Task: estimate the r2SCAN+D3(BJ) result for BiGe2HfO8(100) (space group I-4m2) (t_film = 10.2 Å).
Answer: theoretical band gap 0.0 eV

Task: estimate the LDA result for Co2Se2Tl(101) (space group I4/mmm) (t_film = 7.3 Å).
Answer: theoretical band gap 0.0 eV

Q: What does HSEsol give for the (11-20) surface of Nb4InC2Se (space group P-6m2) (6.5 Å film)?
A: The theoretical band gap is 0.0 eV.

Task: estimate the WC result for AgHfSc(110) (space group Pnma) (t_film = 8.5 Å).
Answer: theoretical band gap 0.0 eV

Task: estimate the HSE06 result for Ba3Cl4EuH4 (space group I4mm).
Answer: theoretical band gap 2.8 eV

Q: What does r2SCAN+D3(BJ) give for a 2D form of S2Se4Sn2Zr (space group Cm) (1-layer-thick film)?
A: The theoretical band gap is 0.7 eV.

Task: estimate the HSE12s result for a 2D form of Te8TiZr3 (space group R-3m) (2 ML).
Answer: theoretical band gap 0.0 eV

Task: estimate the HSEsol result for a 2D form of Ge2SeTe (space group R3m) (1-layer-thick film).
Answer: theoretical band gap 1.0 eV

Q: What does HSE06 give for CaI6KSb(11-20) (space group P312) (t_film = 15.7 Å)?
A: The theoretical band gap is 3.0 eV.

Q: What does optB88-vdW give for AuBa4Pd(001) (space group C2/c) (t_film = 12.7 Å)?
A: The theoretical band gap is 0.0 eV.

Q: What does rVV10 give for C2CoPu(010) (space group Amm2) (t_film = 6.7 Å) (remark: doubtful)?
A: The theoretical band gap is 0.0 eV.

Q: What does HSE06 give for AuInYb (space group P-62m)?
A: The theoretical band gap is 0.0 eV.

Task: estimate the HSE06 result for Al3AuSi2Y3 (space group P-62m).
Answer: theoretical band gap 0.0 eV

Q: What does HSE06 give for the (11-20) surface of Ba3Ca (space group P-6m2) (6.3 Å film)?
A: The theoretical band gap is 0.0 eV.

Task: estimate the HSE06 result for Al2GaIn3P6 (space group Cm).
Answer: theoretical band gap 2.2 eV

Task: estimate the PBEsol+DMFT result for Fe(11-20) (space group P6/mmm) (t_film = 9.5 Å).
Answer: theoretical band gap 0.0 eV
In the lab, bulk Fe (Im-3m) shows a band gap of 0 eV (a metal, no gap).